First-principles data

According to a mean-field microkinetic model on optB88-vdW//rev-vdW-DF2 (worse than guessing on published processes), ruthenium thermal ALD on the Ru(0001) surface by alternating Ru(CH2CHCHCH2)(CO)3 and N2O pulses (doses: 10 Pa for 2 s then 100 Pa for 10 s, with 5 s purges) (remark: this model missed its lab check; the precursor already loosens a ligand as it lands; the model has no sink for the precursor's carbon, so any that stays limits growth; no growth of Ru, with solid C favoured; that may be false, as this functional puts deposition too far uphill) has a net growth per cycle (GPC) of Ru at 100 °C of 0.00 atoms/nm² and a net growth per cycle (GPC) of Ru at 200 °C of 0.00 atoms/nm².